Within r2SCAN+rVV10, AgMg2InS4 in I-42m is found to have a formation energy per atom of -1.10 eV per atom.
Within r2SCAN+rVV10, Rb2Ge2S5 in C2/c is found to have a formation energy per atom of -0.92 eV per atom.
Within r2SCAN, Ho4Ge5Si2 in P2/m is found to have a formation energy per atom of -0.71 eV per atom.
La4PtO8 in C2/m was studied in r2SCAN+U+rVV10, where its formation energy per atom equals -3.03 eV per atom.
Within r2SCAN, ZnSc2Se4 spinel is found to have a formation energy per atom of -1.64 eV per atom.
TlHf4S8 in R-3m was studied in r2SCAN+rVV10, where its formation energy per atom equals -1.67 eV per atom.
RhSbSe in P213 was studied in r2SCAN, where its formation energy per atom equals -0.63 eV per atom.
Within r2SCAN, MgBe2Te3 in Cc is found to have a formation energy per atom of -0.62 eV per atom.
SrB2S4 in P21/c was studied in r2SCAN+rVV10, where its formation energy per atom equals -1.12 eV per atom.
Sr15ZnSn16O48 in I-42m was studied in HSE06, where its formation energy per atom equals -2.22 eV per atom.
Within LDA, ytterbium dodecaboride (YbB12) in Fm-3m is found to have a formation energy per atom of -0.22 eV per atom.
Within r2SCAN, Hf2VAl3 in R-3m is found to have a formation energy per atom of -0.49 eV per atom.
Within r2SCAN, Y16Hf8N23F in Immm (without spin polarization) is found to have a formation energy per atom of -1.97 eV per atom.
niobium nitride (NbN) in Fm-3m was studied in r2SCAN, where its formation energy per atom equals -1.11 eV per atom. When NbN (phase not stated) is measured, the formation enthalpy is -59 kcal/mol (298 K).
Within r2SCAN, HfCoGe in Pnma is found to have a formation energy per atom of -0.64 eV per atom.
Sr15Cu8MgIr8O48 in P1 was studied in r2SCAN, where its formation energy per atom equals -1.78 eV per atom.
zinc hexafluorozirconate (ZnZrF6) in R-3 was studied in r2SCAN, where its formation energy per atom equals -3.50 eV per atom.
CdBeS2 in Pna21 was studied in r2SCAN+rVV10, where its formation energy per atom equals -0.99 eV per atom.
Within r2SCAN, RuSe2 in Pa-3 is found to have a formation energy per atom of -0.53 eV per atom. In experiments on it, the formation enthalpy is -38.6 kcal/mol (298 K).
BaTm2ZnO5 in Pnma was studied in HSE06, where its formation energy per atom equals -3.03 eV per atom.
Within r2SCAN, rhombohedral antimony (without spin polarization) is found to have a formation energy per atom of 0.00 eV per atom. In experiments on Sb (amorphous, IV explosive), the formation enthalpy is 2.54 kcal/mol (298 K).
wolframite-type scandium tantalate was studied in r2SCAN, where its formation energy per atom equals -3.49 eV per atom.
Within r2SCAN, InAsO3 in Pnma is found to have a formation energy per atom of -1.51 eV per atom.
Within r2SCAN+U, CaMgTi2O6 in R3 is found to have a formation energy per atom of -3.30 eV per atom.
Within r2SCAN+rVV10, Cu2CdGeTe4 in I-4 is found to have a formation energy per atom of -0.19 eV per atom.
Within r2SCAN+rVV10, TaWTe4 in Pmn21 is found to have a formation energy per atom of -0.25 eV per atom.
Within r2SCAN, ZrPtCd in P63/mmc is found to have a formation energy per atom of -0.80 eV per atom.
Ba5Nb2O9(O2) in C2/c was studied in r2SCAN+rVV10, where its formation energy per atom equals -3.04 eV per atom.
Within r2SCAN+rVV10, CaPbTe2 in P4/mmm is found to have a formation energy per atom of -1.20 eV per atom.
Within r2SCAN, Mg16Cr7SbN24 in Pm is found to have a formation energy per atom of -0.81 eV per atom.
Within r2SCAN+rVV10, ScAl3N4 in Cm is found to have a formation energy per atom of -1.66 eV per atom.
Within r2SCAN+rVV10, D019 Ti3In in P63/mmc is found to have a formation energy per atom of -0.19 eV per atom.